TiTaNb2Co8 in P-4m2, Sc substituting for Nb, 1 in 4 by r²SCAN (remark: doubtful) → total spin moment m_s of the cell 20.7 μ_B
In4Al2P3As3 in P3m1, neutral P-on-Al antisite (site 1 of 2), 48-atom cell by PBEsol (remark: doubtful) → total spin moment m_s of the cell 0.166 μ_B, largest on-site spin moment 0.012 μ_B
rock-salt CrN in Fm-3m, Ti substituting for Cr, 1 in 16 by r²SCAN (remark: not the ground state; doubtful) → total spin moment m_s of the cell 42.52 μ_B
LaF2I in R-3m, neutral F vacancy (6-fold site), 32-atom cell by r²SCAN+D3(BJ) → total spin moment m_s of the cell 1 μ_B, largest on-site spin moment 0.096 μ_B